Computed values

Formula, Case, Functional, Bader charge of the reacting Ir atom at the transition state [e], Bader charge of the reacting Mo atom at the transition state [e], Bader charge of the reacting Cl atom at the transition state [e]
clean Ir(111), "reaction MoO2Cl2 → MoO2Cl* + Cl*, cell footprint 1.02 nm²", r²SCAN+rVV10, -0.30, 2.07, -0.42